With r2SCAN-L, we obtain for hcp aluminum (space group P63/mmc) a density of states within about 0.2 eV of the Fermi level of 0.415 states/eV per atom and a mean Fermi velocity of 14.28 10⁵ m/s.

With r²SCAN, we obtain for calcium zirconate (space group R-3c) a mean electron effective mass of 0.73 electron masses.

With PBEsol, we obtain for Ni2Pt2Al5Si3 (space group Fmm2) a volume of 15.2 Å³ per atom.

Calculations on Ni6ZnGe (space group P-6m2) with MACE-MPA-0 (machine-learned potential) yield a shear modulus (Hill average) of 58.69 GPa, a Young's modulus (Hill average) of 157.9 GPa, an elastic constant C11 of 256.7 GPa, an elastic constant C12 of 141.7 GPa, an elastic constant C13 of 106.9 GPa and an elastic constant C33 of 304.2 GPa.